Simulation summary

[HISS] HfZrTaCu (space group I4/mmm) (remark: doubtful: the cell and its end members may not have kept one structure): energy of mixing from HfZr2Cu and HfTa2Cu in the P4/mmm structure = 16.92 meV/atom